Calculated properties

1. ZrNbV2Ge2 [P4mm, No. 99]: PET-OMAD-S (machine-learned potential) frequency of the lowest Γ-point optical mode (negative values denote imaginary frequencies) 106.7 cm⁻¹
2. Hf2TiS6 [P-3m1, No. 164], biaxially strained by -2% in the (0001) plane: HSE06+D3 mean atomic volume 20.9 Å^3/atom
3. BiSb3O8 [C2, No. 5], biaxially strained by +1% in the (001) plane: DFT (PBEsol) static relative permittivity 23.3
4. CoSn2I6 [C2/m, No. 12], using the CoPb2I6 cell parameters: rVV10 largest local magnetic moment (spin contribution) 2.389 Bohr magnetons
5. TiSi4C5 [I-4, No. 82]: DFT (PBEsol) me* 0.93 m_0
6. MoNi [P21/m, No. 11]: DFT (PBEsol) (remark: without LO-TO splitting) highest Γ-point phonon frequency 281 cm⁻¹
7. In5SnBi3Te [P1, No. 1]: DFT (PBEsol) VRH shear modulus G 14.66 GPa, VRH-averaged elastic modulus E 38.65 GPa, highest Γ-point phonon frequency of the simulation cell 176.3 cm⁻¹, Poisson's ratio (Voigt–Reuss–Hill average) 0.318, speed of sound (longitudinal, polycrystalline) 2.912 km/s, polycrystalline transverse sound velocity 1.504 km/s
8. BaAg2SiSe2S2 [Fmm2, No. 42]: DFT (PBEsol) (remark: doubtful) static relative permittivity 11.8
9. KRhSe2 [R-3m, No. 166]: r2SCAN meta-GGA hole effective mass (harmonic mean over directions) 1.243 m_0
10. Mg2Pt6B [Fm-3m]: rSCAN average DOS within approximately ±0.2 eV of the Fermi level 0.530 states/eV per atom
11. HfFeIrIn [F-43m, No. 216], biaxially strained by -1.2% in the (110) plane: HSE06 hybrid DFT mean atomic volume 15.7 Å^3/atom
12. NiAlGe [F-43m, No. 216], at 16 gigapascals: HSE06 hybrid DFT (remark: without LO-TO splitting) highest Γ-point phonon frequency 346 cm⁻¹
13. SrAg2S2 [P-3m1]: HSE12s calculated band gap 1.97 eV
14. HfTiSb [P4/nmm, No. 129]: DFT (PBEsol) (remark: without LO-TO splitting) highest Γ-point phonon frequency 318 cm⁻¹
15. VTa2 [I4/mmm]: DFT (PBEsol) average DOS within approximately ±0.2 eV of the Fermi level 1.510 states/eV per atom, mean Fermi speed 4.047 10⁵ m/s, unscreened plasma energy averaged over polarisation directions 7.186 eV, Drude plasma frequency for light polarized in the basal plane 7.617 eV, Drude plasma energy ħω_p along the c axis 6.237 eV, direction-averaged ρλ 4.801 10⁻¹⁶ Ω m²
16. RaZrO3 [Pm-3m, No. 221]: DFT-LDA (remark: without LO-TO splitting) highest Γ-point phonon frequency 484 cm⁻¹